Crystal & System & Method & Remark & Electric quadrupole interaction constant C_Q(⁶⁷Zn) [MHz] \\
\hline
amorphous indium gallium zinc oxide with an atomic ratio of In:Ga:Zn = 1:3:6 & Zn atom (bonded to 4 O; 2.99 Å from the defect) at interstitial H (charge -1; as a hydroxyl; nearest metals Zn at 2.6 Å, Zn at 2.6 Å, Zn at 2.6 Å, Ga at 2.6 Å and Zn at 2.8 Å) & HSE06 on r²SCAN geometries & such values missed their lab check; a learned potential made the glass; it may ionize in a larger cell; metals trap two of the electrons, and in HSE06 such forms are almost never as stable as charge +1; includes a lasting rearrangement of the glass & 23.7 \\
amorphous oxide of Ga and Zn in the atomic ratio 1:1 & Zn atom (bonded to 4 O at 1.92 to 1.98 Å), defect-free, quenched sample 8 & r²SCAN with semicore states & such values missed their lab check; a learned potential made the glass & 14.2 \\
amorphous Ga-Zn oxide (Ga:Zn = 1:5) & Zn atom (bonded to 4 O; 3.47 Å from the defect) at an O vacancy holding one H (charge +1; as H on metal; the missing O was bonded to 1 Ga and 3 Zn; nearest metals Zn at 1.9 Å, Ga at 2.0 Å, Zn at 2.0 Å, Zn at 2.4 Å and Zn at 3.1 Å) & HSE06 on r²SCAN geometries & such values missed their lab check; a learned potential made the glass; the sign means little, as η is near 1 & -31.4 \\
amorphous oxide of In and Zn in the atomic ratio 1:3 & Zn atom (bonded to 5 O; to 4 O without the defect; 3.95 Å from the defect) at an O vacancy holding one H (charge +1; as H on metal; the missing O was bonded to 1 In and 3 Zn; nearest metals In at 1.8 Å, Zn at 2.1 Å, Zn at 2.2 Å, Zn at 2.2 Å and In at 3.3 Å) & LAK on r²SCAN geometries & such values missed their lab check; a learned potential made the glass & -21.7 \\